Simulation summary

Crystal, Symmetry, Theory, Occupation n_3d per Ti atom, Ti 3d-band center vs. EF (occupied states) [eV], Occupation n_3d per Fe atom, Fe 3d-band center vs. EF (occupied states) [eV], Occupation n_3p per Al atom, Al 3p-band center vs. EF (occupied states) [eV]
TiFeAl intermetallic, Cmcm, r²SCAN, 3.0, -1.70, 6.8, -2.26, 2.6, -3.06